First-principles data

| Formula | Space group | Case | Method | Remark | Activation energy for net-transport (non-tracer) diffusion of Ni along the c axis at 300 °C [eV] | log₁₀(Dc / cm² s⁻¹) for net Ni transport at 100 °C (non-tracer) | log₁₀(Dc / cm² s⁻¹) for net Ni transport at 300 °C (non-tracer) | log₁₀(Dc / cm² s⁻¹) for net Ni transport at 400 °C (non-tracer) |
|---|---|---|---|---|---|---|---|---|
| NiSi | Pnma, No. 62 | 0.2 at.% Ni-rich | PBEsol + transition-state theory with r2SCAN vibrations | the same calculation in r2SCAN missed its lab check on diffusion in compounds; a lower path may exist | 2.43 | -33.2 | -21.8 | -18.6 |